Computed values

ZrCuNaS3 [Cmcm] was studied in PBE, where its volume per atom equals 19.9 Å3/atom.